First-principles data

1. molybdenum interstitial in amorphous La2Si2O7, total charge 0, sample mean over the set of cells: r2SCAN (remark: a learned potential made the glass) Bader charge of Mo (at the transition state of migration) 0.57 e, net spin moment (at the transition state of migration) 4 μB, distance from Mo to its nearest atom (at the transition state of migration) 2.08 Å, strain energy of the glass (at the transition state of migration) 2.24 eV